## Rh₃Ir₃Ti₂ (P6̄m2), neutral Rh vacancy (VRh), 24-atom cell, chemical potentials of the pure elements
PET-OMAD-S (machine-learned potential) results
formation energy E_f: 2.3 eV

## RhNb₂S₆ (C2/m), ultrathin sheet, 2L
r2SCAN+D3(BJ) results
remark: doubtful
electron work function: 6.1 eV

## Zn₃CdSe₂Te₂ (P3m1), In replacing Cd (InCd), 1 in every 4 substituted
GGA-PBEsol results
substitutional energy: 0.8 eV

## Zn₇S₂Te₅ (R3m), Se replacing S (SeS) (site 1 of 2), 12.5% Se-doped
r²SCAN results
calculated largest gap near E_F: 0.837 eV
calculated electronic gap between occupied and empty levels: 0.837 eV